Simulation summary

Within r²SCAN, an O atom (bonded to 2 In and 1 Ga; 3.28 Å from the defect) at interstitial H (charge +1; as a hydroxyl; nearest metals Ga at 2.3 Å, In at 2.6 Å, Ga at 2.6 Å, Zn at 2.7 Å and Ga at 2.9 Å) in amorphous InGaZnO4 (remark: such values missed their lab check; a learned potential made the glass) is found to have a ¹⁷O quadrupole coupling C_Q (eQV_zz/h) of 6.16 MHz and a quadrupolar asymmetry parameter η$_{Q}$ of 0.24.